Simulation summary

According to harmonic phonons in HSE06 (as a correction to r2SCAN's), LiNbO3-type magnesium metastannate (element: O) has a lowest optical phonon at Γ (negative if imaginary) by HSE06 of 195 cm⁻¹, a highest phonon at Γ without the LO shift by HSE06 of 715 cm⁻¹, a lowest phonon among the waves that double the cell (negative if imaginary) by HSE06 of 120 cm⁻¹, a most imaginary phonon (negative, or 0 if there is none) by HSE06 of 0 cm⁻¹, a top of the phonon spectrum by HSE06 of 733 cm⁻¹ and a mean phonon frequency by HSE06 of 387 cm⁻¹.